## alpha-Al2O3 in R-3c, interstitial Co, charge 0, spin 1/2, about C1 symmetry
r2SCAN on HSE06 geometries results
remark: this charge is never the stable one
net spin on all the Al atoms: -0.11 electrons
net spin on all the Co atoms: 1.09 electrons
net spin on all the O atoms: 0.02 electrons